Formula; Space group; Case; Theory; Result
Sr2PtAl; R3m; biaxial ε∥ = +1.2%, (0001) plane; DFT-PBEsol; average volume per atom 33.2 Å³/atom
Li2CdSTe; P3m1; +4.5% biaxial strain in the (0001) plane; DFT (r2SCAN); "E_strain 18.93 meV per atom; mean biaxial stress (tension positive) 2.826 GPa"